Computed values

According to r²SCAN, Ba17Hf18N36 (space group P4mm) has a calculated band gap of 0.00 eV.